pristine tungsten (100) surface, one impact of a neutral 15 eV He atom, incident along the normal, on a line that passes 1.87 Å from W at the top and 1.94 Å from W at the top, slab at 0 K, at the moment of the greatest force on the projectile | r2SCAN (remark: not checked against measurements; one trajectory, not a mean) | potential energy (relative to the slab at rest and the projectile far away) 14.26 eV
pristine platinum (111) surface, one impact of a neutral 6.8 eV Xe atom, incidence angle 45° from the surface normal, impact parameters 1.61 and 1.20 Å to two top-layer Pt atoms, slab at 0 K, at peak force on the projectile | r2SCAN (remark: not checked against measurements; one trajectory, not a mean) | potential energy (relative to the slab at rest and the projectile far away) 1.67 eV